* TiCo2Ni [P4/mmm]: r2SCAN meta-GGA bulk modulus 192 GPa
* C20H26MnN4O12S2 [P-1, #2]: r2SCAN+rVV10 electron mass (at 2° from a) 16 m_e